{"formula": "Ge", "sg": "Fd-3m", "case": "Mn substituting for Ge at the 90° Shockley partial, Burgers vector 1/6⟨112⟩, line along ⟨110⟩, glide plane (111), core structure: glide set, with the single-period reconstruction, one defect per 16.1 Å of line", "xc": "HSE06 on r2SCAN geometries", "remark": "the same calculation in r2SCAN missed its lab check in Si; the clean core has a lower form, which was corrected for; an electronic state is unsure", "binding energy to the dislocation (positive if they attract, Fermi level at mid-gap, charge -1 at the core and -2 in the bulk) [eV]": 1.17, "binding energy to the dislocation (positive if they attract, charge 0) [eV]": 1.22, "binding energy to the dislocation (positive if they attract, charge -1) [eV]": 1.22}
{"formula": "InP", "sg": "F-43m", "case": "Cu substituting for In at the In-core Lomer edge dislocation, Burgers vector 1/2⟨110⟩, line along ⟨110⟩, glide plane (001), core structure: 5/7 ring, one defect per 16.7 Å of line", "xc": "r²SCAN", "remark": "this method missed its lab check in Si; may be much too strong, as the cell's other dislocations add to the shear; includes the potential of a charged line, which depends on the cell; the crystal between the cell's cores is strongly sheared", "binding energy to the dislocation (positive if they attract, Fermi level at mid-gap, charge +1 at the core and -2 in the bulk) [eV]": 0.88, "binding energy to the dislocation (positive if they attract, charge +1) [eV]": 1.72, "binding energy to the dislocation (positive if they attract, charge -1) [eV]": 0.29, "binding energy to the dislocation (positive if they attract, charge -2) [eV]": 0.00}